## an adatom of Ge on free-standing monolayer h-BN
HSE06 results
remark: lacks dispersion, which matters here; such sites, shapes and spins missed their lab check
separation between the Ge atom and its closest neighbour, B, for q = -1: 3.55 angstrom
Bader charge of the Ge atom in charge state -1: -0.83 e